Computed values

formula & space group & method & result \\
\hline
ScAu5Zn4 & P4/mmm & r2SCAN & unscreened free-electron (Drude) plasma energy 6.89 eV; lowest principal unscreened plasma frequency 5.39 eV; energy of the lowest plasmon mode 11.72 eV; plasmonic figure of merit −ε′/ε″ at 633 nm 0.89; solar absorptance αs (opaque) 23 %; visible light transmittance of a 10 nm film 32 % \\
MnRh2Al3 & P4/mmm & r2SCAN & unscreened free-electron (Drude) plasma energy 4.47 eV; lowest principal unscreened plasma frequency 4.23 eV; energy of the lowest plasmon mode 19.88 eV; solar absorptance αs (opaque) 45 %; visible light transmittance of a 10 nm film 28 %; width of the hyperbolic frequency range 0.00 eV \\
LaAu₂Ga₃ & C2/m & r2SCAN & unscreened free-electron (Drude) plasma energy 3.95 eV; lowest principal unscreened plasma frequency 3.12 eV; energy of the lowest plasmon mode 12.99 eV; plasmonic figure of merit −ε′/ε″ at 633 nm 0.24; solar absorptance αs (opaque) 38 %; visible light transmittance of a 10 nm film 24 % \\
Sr2Pd3AuSi4 & P-4m2 & r2SCAN & unscreened free-electron (Drude) plasma energy 4.90 eV; energy of the lowest plasmon mode 14.66 eV; plasmonic figure of merit −ε′/ε″ at 633 nm 0.70; solar absorptance αs (opaque) 38 %; visible light transmittance of a 10 nm film 47 %; width of the hyperbolic frequency range 0.00 eV \\
Ca2Pt4Ga3Sn & P-4m2 & r2SCAN & unscreened free-electron (Drude) plasma energy 3.90 eV; lowest principal unscreened plasma frequency 2.81 eV; energy of the lowest plasmon mode 13.31 eV; plasmonic figure of merit −ε′/ε″ at 633 nm 0.71; solar absorptance αs (opaque) 34 %; visible light transmittance of a 10 nm film 31 % \\
SrCaSi2 & Amm2 & r2SCAN & unscreened free-electron (Drude) plasma energy 2.47 eV; lowest principal unscreened plasma frequency 1.74 eV; energy of the lowest plasmon mode 12.43 eV; solar absorptance αs (opaque) 63 %; visible light transmittance of a 10 nm film 34 %; width of the hyperbolic frequency range 0.00 eV \\
ScPt₂In₇ & I4/mmm & r2SCAN & unscreened free-electron (Drude) plasma energy 5.57 eV; lowest principal unscreened plasma frequency 4.48 eV; energy of the lowest plasmon mode 12.40 eV; plasmonic figure of merit −ε′/ε″ at 633 nm 0.22; solar absorptance αs (opaque) 30 %; visible light transmittance of a 10 nm film 19 % \\
Ti₁₀Si₃Sb₃ & P6̄2m & r2SCAN & unscreened free-electron (Drude) plasma energy 2.18 eV; lowest principal unscreened plasma frequency 1.45 eV; energy of the lowest plasmon mode 18.18 eV; solar absorptance αs (opaque) 45 %; visible light transmittance of a 10 nm film 25 %; width of the hyperbolic frequency range 0.00 eV \\